r²SCAN gives CdSnN2 in Pmc21 a density ρ of 6.91 g cm⁻³, a formation energy ΔE$_{cp}$ relative to the most competing phases of 137 meV per atom and a cohesive energy E$_c$ of 3.35 eV atom⁻¹.
r²SCAN predicts that Pd$_6$La$_2$P$_3$ in P-62m has a density ρ of 8.39 g cm⁻³, a formation energy ΔE$_{cp}$ relative to the most competing phases of 25 meV per atom, a cohesive energy E$_c$ of 4.88 eV atom⁻¹ and a D(E$_F$) of 0.37 per eV per atom.
r²SCAN gives Tl$_2$Ti$_6$O in I4/mmm a density ρ of 8.04 g cm⁻³, a formation energy ΔE$_{cp}$ relative to the most competing phases of 19 meV per atom, a cohesive energy E$_c$ of 4.59 eV atom⁻¹ and a D(E$_F$) of 0.26 per eV per atom.
r2SCAN+rVV10 predicts that In$_7$Mg$_{16}$Cu$_8$AgSe$_{32}$ in P1 has a density ρ of 4.48 g cm⁻³, a formation energy ΔE$_{cp}$ relative to the most competing phases of 52 meV per atom, a cohesive energy E$_c$ of 3.59 eV atom⁻¹ and a D(E$_F$) of 0.28 per eV per atom.
r²SCAN predicts that CoRh3Al10 in P63/mmc has a density ρ of 5.17 g cm⁻³, a formation energy ΔE$_{cp}$ relative to the most competing phases of -17 meV per atom, a cohesive energy E$_c$ of 4.79 eV atom⁻¹ and a D(E$_F$) of 0.10 per eV per atom.
r²SCAN predicts that Pt$_8$Zr in I4/mmm has a density ρ of 19.39 g cm⁻³, a formation energy ΔE$_{cp}$ relative to the most competing phases of -35 meV per atom, a cohesive energy E$_c$ of 6.23 eV atom⁻¹ and a D(E$_F$) of 0.93 per eV per atom.
r²SCAN gives Hf20Ag3Sn12Bi in P-31m a density ρ of 12.03 g cm⁻³, a formation energy ΔE$_{cp}$ relative to the most competing phases of 17 meV per atom, a cohesive energy E$_c$ of 5.32 eV atom⁻¹ and a D(E$_F$) of 0.70 per eV per atom.
r2SCAN+rVV10 predicts that SrLaO2(O2) in Amm2 has a density ρ of 4.91 g cm⁻³, a formation energy ΔE$_{cp}$ relative to the most competing phases of 167 meV per atom and a cohesive energy E$_c$ of 5.44 eV atom⁻¹.